Task: estimate the DD-PBE0 on HSE06 geometries result for a sodium interstitial defect (Na_{i}) in low quartz (silicon(IV) oxide) (charge 0, spin 1/2, about C1 symmetry, nucleus: O with 2 Si at 1.60 to 1.61 Å, 3.75 Å from the atom with the most spin) (remark: this charge is never the stable one).
Answer: ¹⁷O Fermi contact term -10.2 MHz, A_dip(¹⁷O) (A∥ = A_iso + 2A_dip) -1.00 MHz, ¹⁷O quadrupole coupling constant -5.57 MHz and local spin population from Voronoi analysis 0.026 electrons

Q: What does HSE06 give for a substitutional fluorine impurity at the oxygen site complexed with a fluorine interstitial defect (F_{O}–F_{i}) in baddeleyite-type hafnium(IV) oxide (charge +1, spin 1/2, on the O site with 3 Hf at a mean 2.08 Å, about C1 symmetry, nucleus: O with 3 Hf at 2.07 to 2.16 Å and 1 O at 2.22 Å, 2.22 Å from the atom with the most spin) (remark: a lower, rearranged state exists)?
A: The ¹⁷O Fermi contact term is -56.4 MHz, the A_dip(¹⁷O) (A∥ = A_iso + 2A_dip) is -36.0 MHz, the ¹⁷O quadrupole coupling constant is -3.15 MHz, the asymmetry parameter of the electric-field-gradient (EFG) tensor is 0.63, the local spin population from Voronoi analysis is 0.213 electrons and the s-orbital spin population in the atom's PAW sphere is 0.008 electrons.